DFT results

In2GeBi2 in C2/m, monoclinic
functional: PET-OMat-S (machine-learned potential)
lowest zone-center optical phonon frequency (negative if imaginary): 19.12 cm^-1

In2S2Te in I41md
functional: r2SCAN
effective mass of electrons: 0.25 mₑ

CaCd2C3N6 in C2/m
functional: rSCAN
remark: doubtful: it includes the strain energy of another functional's geometry
mixing energy relative to CdCN2 and CaCN2 in the R-3m structure: -0.426 meV atom⁻¹

Ag2ZnGeSe4 in I-4
functional: PBEsol
remark: without LO-TO splitting
highest-frequency Γ mode without LO–TO splitting: 254 cm^-1

barium copper hafnium sulfide BaCu2HfS4 in I222, orthorhombic, -1.2% uniaxial strain along [100]
functional: r2SCAN
unit-cell parameter a: 6.077 angstrom
b: 7.559 angstrom
length of lattice vector c: 8.353 angstrom
mass per unit volume: 4.944 g/cm³
mean nearest-neighbour (NN) spacing: 2.343 angstrom
smallest first-neighbour distance of hafnium: 2.402 angstrom

AgCuS4O10 in P-1, triclinic, on the lattice of CuAgSe4O10
functional: rVV10
maximum local spin moment: 0.321 μ_B

intermetallic Mg2CoZn2In in C2/m, monoclinic
functional: PET-OMat-S (machine-learned potential)
bulk modulus: 74 GPa

Rb2TiF4Cl2 in C2/m
functional: HSE06
lowest zone-center optical phonon frequency (negative if imaginary): 38.32 cm^-1

ordered Mg0.75Zn0.25O in Pm-3m, cubic
functional: PBEsol
V/N: 9.4 Å³ per atom

NiTaP2 in P63/mmc
functional: vdW-DF2
computed bandgap energy: 0.00 eV

calcium lanthanum aluminum oxide CaLa2AlO in P4/mmm, tetragonal
functional: HSE12s
bulk modulus: 66 GPa

gold gallium oxide AuGaO2 in R-3m, rhombohedral
functional: r²SCAN+rVV10
computed direct gap Eg,dir: 2.120 eV